First-principles data

Formula  Space group  Functional  Shear elastic modulus [GPa]  Young's modulus E [GPa]
hexagonal LaMgTl  P-62m, No. 189  r2SCAN meta-GGA  35  85